Simulation summary

According to r2SCAN+rVV10, corrected for spin-orbit coupling, C14 HfAl<sub>2</sub> has a formation energy per atom of -0.51 eV per atom.